We ran rev-vdW-DF2 on C3IN [P21/m] and found that its volume is 20.9 A^3/atom.